{"compound": "Al1 Ga1 Mg1 Se2 Te2", "space_group": "C2", "method": "r2SCAN+rVV10", "theoretical minimum direct energy gap [eV]": 2.122}
{"compound": "zincblende SiGe", "system": "+2.25% uniaxial strain along [110]", "method": "mBEEF", "strain energy [meV/atom]": 4.113, "uniaxial tensile stress (negative in compression) [GPa]": 3.041}
{"compound": "Pd2PtAg", "space_group": "P4/mmm", "method": "PBEsol+SOC", "density of electronic states g(E) within roughly 0.2 eV on either side of the Fermi level [states/eV per atom]": 1.254, "⟨vF⟩ [10⁵ m/s]": 2.609}
{"compound": "Ag2 Al2 Mg1", "space_group": "C2/m", "system": "at 4.5 GPa", "method": "DFT-HSE06", "density of electronic states g(E) within roughly 0.2 eV on either side of the Fermi level [states/eV per atom]": 0.188}
{"compound": "Ag1 Al1 P2 S1 Se5", "space_group": "P1", "method": "r2SCAN+D3(BJ)", "ΔEf [eV atom⁻¹]": -0.4}
{"compound": "GaAl5P6", "space_group": "Pmm2", "method": "DD-PBE0", "theoretical energy gap [eV]": 2.2}
{"compound": "Au1 Ba1 Sn1", "space_group": "P-6m2", "method": "DFT-PBEsol", "ΔEf [eV atom⁻¹]": -0.7}
{"compound": "ZrNb2N3", "space_group": "P4/nmm", "method": "PET-OMat-S (machine-learned potential)", "ΔEf [eV atom⁻¹]": -1.2}